{"compound": "potassium copper arsenide KCuAs", "space_group": "#194", "method": "SevenNet-l3i5 (machine-learned potential)", "bulk modulus K [GPa]": 32}